We ran PBE on a (100)-oriented rutile MnO2 surface (11.1 Å slab) (remark: not the ground state) and found that its magnetic moment per atom is 1.0 μ_B/atom.
When La substituting for Ba in Ba2CaMoO6 (I4/m) (1 in 6) is calculated with r2SCAN+D3(BJ), the net spin magnetic moment per cell is 0.978 Bohr magnetons and the largest single-site spin moment (m_max) is 0.370 Bohr magnetons.
When a Mo-on-Nb substitution in trigonal NbLiO3 (1/8 substitution) is calculated with PBEsol, the calculated largest gap near E_F is 2.523 eV and the calculated energy gap between occupied and unoccupied states is 0.000 eV. As measured, undoped NbLiO3 (R3c) has a band gap of 4.0 eV (approximate value).
When a neutral vacant Ta site in half-Heusler CoTaSb (24-atom host supercell) is calculated with PBE, the mean outward displacement of first-shell atoms from the defect site is 0.144 Å and the max. displacement of host atoms is 0.144 Å.
We ran PBE on a Pt-on-Rh substitution in Al4CuRh (I422) (1/4 substitution) and found that its density of states within about 0.4 eV of the Fermi energy is 0.413 states/eV per atom.
We ran PET-OMat-S (machine-learned potential) on the (110) surface of BaWO4 (I41/amd) (11.3 Å film) and found that its E_surf is 0.4 J/m2.
When HfSiZrTiO8 (Pmm2) is calculated with PBE, the average distance between Si and its 5 nearest neighbours is 1.784 Å.
When Mo substituting for Ta in TaNbP2 (P-6m2) (1 in 9) is calculated with PBEsol, the density of states within about 0.4 eV of the Fermi energy is 0.221 states/eV per atom.
When Zr2Hf2Si4SeS3 (I4mm) is calculated with PET-OMAD-S (machine-learned potential), the shear modulus (VRH average) is 82.89 GPa, the aggregate Young's modulus Y (VRH) is 205.2 GPa, the highest Γ-point phonon frequency of the simulation cell is 389.5 cm-1, the enthalpy of mixing ΔH_mix from the P4mm end members HfZrSi2S2 and HfZrSi2Se2 is 10.09 meV atom⁻¹, the Poisson's ratio (Voigt–Reuss–Hill average) is 0.238 and the polycrystalline longitudinal elastic wave velocity v_l is 5.937 km s⁻¹.
When Bi4SeS5 (P21/m) is calculated with PBEsol (remark: doubtful), the orientationally averaged electronic relative permittivity ε_r,∞ is 16.02 and the static refractive index n(0) averaged over directions is 4.003.
We ran HSE06@PBE on the (0001) surface of α-quartz SiO2 (P3221) (16.3 Å film) and found that its calculated band gap is 5.8 eV. In the lab, bulk SiO2 (quartz, P3121) shows a band gap of 9.0 eV (approximate).
When an Al-on-Pb substitution in Pb3La5 (P6_3/mcm) (1/12 substitution) is calculated with r²SCAN, the density of states within about 0.4 eV of the Fermi energy is 0.891 states/eV per atom.
We ran LDA on a neutral vacant N site (site 8 of 8) in V3Al3N8 (Pm) (28-atom host supercell) and found that its net spin magnetic moment per cell is 1 Bohr magnetons and its largest single-site spin moment (m_max) is 0.501 Bohr magnetons.
When a neutral vacant In site in 2H-InCuO2 (P6_3/mmc) (32-atom host supercell, chemical potentials taken from the elemental phases) is calculated with SevenNet-0 (machine-learned potential), the formation enthalpy is 5.7 eV.
When an Au-on-Pt substitution in PdPtSi2 (Pmc2_1) (1/8 substitution) is calculated with SevenNet-0 (machine-learned potential), the substitutional energy is 1.5 eV.
We ran r2SCAN+D3(BJ) on a freestanding sheet of In4Se3S (Pm) (2 ML) (remark: doubtful) and found that its E_vac − E_VBM is 5.9 eV.